Calculated properties

crystal & symmetry & case & functional & result & measured \\
\hline
Sn$_{2}$S$_{3}$Se & Pm & - & PBE+D3(BJ) & average interlayer spacing 5.899 angstrom & - \\
(010) InAl$_{2}$GaAs$_{3}$Sb surface & Cm & 10.4 Å thick film & LDA & electron affinity χ 4.30 eV & - \\
monoclinic InGaO3 & C2/m & - & MACE-MPA-0+D3(BJ) (machine-learned potential) & E$_{form}$ -1.95 eV/atom & - \\
In$_{6}$Ga$_{6}$As$_{2}$PSb$_{9}$ & P1 & - & PET-MAD-S 1.6+D3(BJ) (machine-learned potential) & bulk modulus B$_{0}$ 50 GPa & - \\
hafnium titanate (HfTiO$_{4}$) & Cm & neutral missing Hf atom (V$_{\mathrm{Hf}}$) (site 2 of 2), 36-atom supercell, referenced to the pure elements & SevenNet-0+D3(BJ) (machine-learned potential) & defect formation enthalpy ΔH$_{f}$ 16.43 eV & - \\
KLaTi$_{2}$O$_{6}$ & P4/mmm & neutral missing O atom (V$_{\mathrm{O}}$) (site 2 of 3), 40-atom supercell, referenced to the pure elements & LDA & defect formation enthalpy ΔH$_{f}$ 6.27 eV & - \\
(11$\bar{2}$0) WC-type tantalum carbide surface & - & 7.6 Å thick film & GGA-PBE & E$_{vac}$ − E$_{F}$ 3.96 eV & TaC (Fm-3m): work function = 3.93 eV (298 K) \\
(11$\bar{2}$0) Sn$_{3}$SeTe$_{2}$ surface & P$\bar{3}$m1 & 6.6 Å thick film & GGA-PBEsol & surface formation energy 0.50 J/m² & - \\